Calculated properties

1. α-cristobalite SiO2(101) with 4.9 single silanols per nm², reaction O-H* + O-AlMe2* → (O)2AlMe* + CH4 (later ligand exchange; following O-H* + AlMe3 → O-AlMe2* + CH4; the grafted Al is bonded to one O and one OH of the surface), 1.63 nm² cell: r²SCAN+rVV10 zero-point correction to the activation barrier -0.12 eV, zero-point correction to the reaction energy (to the separated products) -0.05 eV